Computed values

compound & case & functional & remark & isotropic hyperfine parameter A_iso of ¹⁴N [MHz] & nitrogen-14 anisotropic hyperfine parameter (A∥ − a)/2 [MHz] \\
\hline
w-aluminum nitride & Li–S defect pair (LiAl–SN), charge +2, spin 3/2, about C3v symmetry, nucleus: N with 3 Al at 1.90 to 1.94 Å and 1 Li at 2.05 Å, with the most spin, mean of 3 alike & r2SCAN on HSE06 geometries & the ground state is unsure; in a test radical the isotropic part was over 25% off the all-electron value & 14.4 & 11.5 \\